According to r²SCAN, SnPb5O8 (P42212) has a hole mass (harmonic mean over directions) of 1.265 m_e, a shear modulus (Hill average) of 12.33 GPa, a Young's modulus (Hill average) of 34.32 GPa, a highest zone-centre vibration of the computed cell of 588.8 cm⁻¹, an energy of mixing from Pb3O4 and Sn3O4 in the P42/mbc structure of -117.0 meV/atom and a Poisson's ratio (Hill average) of 0.391.
According to GGA-PBE, YScNb2O8 (P2) has a hole mass (harmonic mean over directions) of 2.430 m_e.
At the rSCAN level, Sn2Ge2SeS2Te (Pm) shows a hole mass (harmonic mean over directions) of 0.570 m_e.
According to optB88-vdW, a two-dimensional crystal of epsilon-indium(II) selenide (2 layers) has a hole mass (harmonic mean over directions) of 2.356 m_e.
According to PBE+D3, BeZnGe2As2P2 (C2) has a hole mass (harmonic mean over directions) of 0.176 m_e and an energy of mixing from ZnGeAsP and BeGeAsP in the I212121 structure of 12.41 meV/atom.
According to r²SCAN, ordered SnSe0.25S0.75 (Pm) has a hole mass (harmonic mean over directions) of 0.518 m_e.
At the GGA-PBEsol level, Sn2SiGeO8 (Pm) shows a hole mass (harmonic mean over directions) of 1.486 m_e and an energy of mixing from SnSiO4 and SnGeO4 in the Pmn21 structure of 3.026 meV/atom.
At the PBE+D3(BJ) level, BiSb3STeSe4 (Cm) (remark: doubtful: the gap is so narrow that the bands may be inverted) shows a hole mass (harmonic mean over directions) of 0.588 m_e.
At the r²SCAN+D3(BJ) level, HfZrGeSiO8 (I-4) shows a hole mass (harmonic mean over directions) of 1.519 m_e and an energy of mixing from Zr2GeSiO8 and Hf2GeSiO8 in the I-4 structure of 0.183 meV/atom.
According to GGA-PBE, YTaO4 (yttrium orthotantalate) (P21/c) has a hole mass (harmonic mean over directions) of 3.384 m_e.
At the DFT-LDA level, a two-dimensional crystal of Sn2PtSSe5 (Cm) (2 layers) (remark: doubtful) shows a hole mass (harmonic mean over directions) of 1.413 m_e.
According to GGA-PBE, Cs4RbCa2As3 (I4/mmm) (remark: doubtful: the gap is so narrow that the bands may be inverted) has a hole mass (harmonic mean over directions) of 0.656 m_e.
According to DFT-LDA, a two-dimensional crystal of WS2 (tungsten(IV) sulfide) (P63/mmc) (3 layers) has a hole mass (harmonic mean over directions) of 0.689 m_e.
According to GGA-PBE, ordered Sc0.5In0.5N (Pmmn) (remark: doubtful) has a hole mass (harmonic mean over directions) of 0.590 m_e.
According to DFT-LDA, AlBN2 (Cm) (remark: doubtful) has a hole mass (harmonic mean over directions) of 0.943 m_e.
According to DFT-LDA, BiSbSe2Te (R3m) has a hole mass (harmonic mean over directions) of 0.295 m_e.
According to GGA-PBE, Al5AsSbP3 (Pm) has a hole mass (harmonic mean over directions) of 0.342 m_e.
According to GGA-PBEsol, Ca4SiI2Br2 (P-42m) has a hole mass (harmonic mean over directions) of 0.541 m_e.
At the r²SCAN level, HfSnS3O (Cm) shows a hole mass (harmonic mean over directions) of 1.015 m_e.
At the TPSS level, ScAlPb4Nb2O12 (Amm2) shows a hole mass (harmonic mean over directions) of 0.512 m_e.
At the r²SCAN level, ordered In0.8Ga0.2P (R3m) shows a hole mass (harmonic mean over directions) of 0.163 m_e.
According to GGA-PBE, Ge3SnSi2N8 (R-3m) has a hole mass (harmonic mean over directions) of 0.689 m_e, a shear modulus (Hill average) of 167.9 GPa, a Young's modulus (Hill average) of 403.6 GPa, an elastic constant C11 of 478.1 GPa, an elastic constant C12 of 120.5 GPa and an elastic constant C13 of 85.22 GPa.
According to r²SCAN, Mg5ZnCdSe7 (Imm2) (remark: doubtful) has a hole mass (harmonic mean over directions) of 0.531 m_e.
At the r²SCAN+rVV10 level, a sheet of Sn2BiSb3Te8 (Pm) (2 layers) shows a hole mass (harmonic mean over directions) of 0.234 m_e.